Computed values

Zr(CH3) adsorbed on Si-terminated ZrSi2(021) (axes c < a < b)
functional: optB88-vdW//rev-vdW-DF2
remark: the same calculation in rev-vdW-DF2 missed its lab check
formation energy E_f with respect to solid zirconium and gaseous CH₄ and H₂: -0.30 eV

aniline adsorbed on Si0.5Ge0.5(100)-(2×1), with one Cl on each dimer atom, coverage 0.82 per nm², intact
functional: r2SCAN+rVV10
remark: one random arrangement of the alloy
q_ads (Bader, net): 0.04 e
vacuum-level change caused by the adsorbate: -0.91 eV

heavily doped Si (Fd-3m) with C substituting for 0.463% of the host atoms (2.3×10²⁰ cm⁻³), periodic array of neutral dopants, at the undoped r2SCAN lattice, no spin-orbit coupling
functional: r2SCAN
remark: not checked against measurements
root-mean-square matrix element for electron scattering by dopants, multiplied by the cell volume, at wavevector transfer 0.39 Å⁻¹ and 0.00 eV from the band edge: 32 eV Å³

(1 1 12)[11̄0] symmetric tilt grain boundary in WSi₂ with the C11b structure
functional: RPBE
remark: not checked against measurements
ideal work of separation: 2.40 J/m²

wurtzite AlN alloyed with Sc at 33.3% of the cation sites, (0001) film at -1% biaxial strain, one quasi-random Al32Sc16N48 cell
functional: r2SCAN+rVV10
calculated density: 3.416 g/cm³
effective frequency of polar phonons polarised perpendicular to c: 623 cm^-1
effective polar phonon frequency along c: 516 cm^-1

gas-phase reaction Si(CH3)3(OCH3) + SiF(OSiH3)3 → SiF(CH3)3 + Si(OCH3)(OSiH3)3, second reactant: a molecular model of a fluoride; surface modeled: silica
functional: transition-state theory with Eckart tunneling on ωB97M-V//ωB97X-D3(BJ)
remark: not checked against measurements
decadic logarithm of the reaction rate constant in cm³ per molecule per second at 100 °C in the high-pressure limit: -29.6
decadic logarithm of the reaction rate constant in cm³ per molecule per second at 200 °C in the high-pressure limit: -26.9
decadic logarithm of the reaction rate constant in cm³ per molecule per second at 300 °C in the high-pressure limit: -25.2
decadic logarithm of the reaction rate constant in cm³ per molecule per second at 400 °C in the high-pressure limit: -23.9

4H-SiC (P63mc), O on C's site next to a vacancy of C, 4H polytype, charge +2, on the C site with 4 Si at 1.89 Å and the C site with 4 Si at 1.88 to 1.90 Å, atom: C with 4 Si at 1.85 to 1.92 Å, 3.0 Å from the defect
functional: HSE06 ΔSCF on r2SCAN geometries
remark: such values missed their lab check
C 1s core-level shift relative to the same site in the perfect crystal: 1.07 eV
C 1s core-level shift with respect to the site-averaged pristine bulk value: 1.05 eV

surface reaction cyclo[CCHCHCHCH](ads) → CHCHCHCCH(ads) on IrSi(011) with Si termination (b < a < c setting)
functional: harmonic transition-state theory on rev-vdW-DF2
remark: this method missed its lab check on barriers; the barrier may be too low, as DFT didn't follow the whole path
base-10 logarithm of the forward reaction rate constant in s⁻¹ at 200 °C: 2.1
base-10 logarithm of the forward reaction rate constant in s⁻¹ at 300 °C: 4.0
base-10 logarithm of the forward reaction rate constant in s⁻¹ at 400 °C: 5.3
base-10 logarithm of the reverse reaction rate constant in s⁻¹ at 300 °C: 5.5

wurtzite AlN (P63mc), P on Al's site, charge +1, spin 1/2, about Cs symmetry, nucleus: P with 4 N at 1.75 to 1.84 Å, part of the defect and with the most spin
functional: DD-PBE0 on HSE06 geometries
remark: this charge is never the stable one; the isotropic part lacks core polarization
isotropic hfcc a(³¹P): 1036 MHz
dipolar ³¹P hyperfine coupling T (A∥ = A_iso + 2T): 112 MHz

Al in place of one Mo atom 4.4 Å below the Mo(110) surface
functional: rev-vdW-DF2
remark: this method missed its lab check on pure metals
formation energy of substitutional Al on the Mo site (referenced to the elemental solids): -0.55 eV

Si-doped wurtzite Al₀.₇₅Sc₀.₂₅N with Si on 6.25% of cation sites and charge-compensating vacancies on 2.08% of cation sites, (0001) film at +2% biaxial strain, one quasi-random Al32Sc12Si3N48 cell
functional: r2SCAN
remark: the same calculation in r2SCAN+rVV10 missed its lab check
electromechanical coupling coefficient k_t²: 24.1 %

clean W(110) surface, reaction HfCp(NMe2)3 → Hf(C5H5)(NMe2)2* + NMe2* (HfCp(NMe2)3 = (cyclopentadienyl)tris(dimethylamido)hafnium) at a full inhibitor layer of ethanethiol (bound by EtSH → C2H5S* + ½ H2; 6.1 per nm²), 1.48 nm² cell, gas at 10 Pa
functional: transition-state theory on optB88-vdW//r2SCAN+rVV10
remark: not checked against measurements; from a constrained structure, not a true saddle; with estimated vibrations
log10 of the first-order rate constant for reaction of the adsorbed species, in s⁻¹, at 250 °C: -45.9